Measurements on BaO (Fm-3m) find a cohesive energy of 5.09 eV per atom. According to AFQMC on cohesion (with the RPA's size correction), B1 BaO has an E_coh (AFQMC) of 5.11 eV per atom and a correlation share of E_coh of 40 %.
At the AFQMC on cohesion (with the RPA's size correction) level, GaAlO3 (#161) shows an E_coh (AFQMC) of 5.70 eV per atom and a correlation share of E_coh of 34 %.
At the AFQMC on cohesion (with the RPA's size correction) level, Li4ZnBeO4 (I-42m) shows an E_coh (AFQMC) of 4.22 eV per atom and a correlation share of E_coh of 34 %.
At the AFQMC on cohesion (with the RPA's size correction) level, Ag3(HSeO4)(SeO4) (P1) shows an E_coh (AFQMC) of 3.34 eV per atom and a correlation share of E_coh of 60 %.
According to AFQMC on cohesion (with the RPA's size correction), Li5BO4 (#59) has an E_coh (AFQMC) of 4.81 eV per atom and a correlation share of E_coh of 31 %.
At the AFQMC on cohesion (with the RPA's size correction) level, cubic perovskite BaZrO3 shows an E_coh (AFQMC) of 6.89 eV per atom and a correlation share of E_coh of 33 %.
At the AFQMC on cohesion (with the RPA's size correction) level, cubic Ca2Si shows an E_coh (AFQMC) of 3.30 eV per atom and a correlation share of E_coh of 39 %.
According to AFQMC on cohesion (with the RPA's size correction), TeSeO4 (Cc) has an E_coh (AFQMC) of 3.55 eV per atom and a correlation share of E_coh of 70 %.
According to AFQMC on cohesion (with the RPA's size correction), SrMgAsF (#129) has an E_coh (AFQMC) of 4.00 eV per atom and a correlation share of E_coh of 31 %.
According to AFQMC on cohesion (with the RPA's size correction), LiCa2CuSeS2 (#160) has an E_coh (AFQMC) of 4.25 eV per atom and a correlation share of E_coh of 32 %.
At the AFQMC on cohesion (with the RPA's size correction) level, monoclinic BaBiO3 (#12) shows an E_coh (AFQMC) of 4.57 eV per atom and a correlation share of E_coh of 55 %.
According to AFQMC on cohesion (with the RPA's size correction), ScBeAlC2 (#156) has an E_coh (AFQMC) of 5.75 eV per atom and a correlation share of E_coh of 32 %.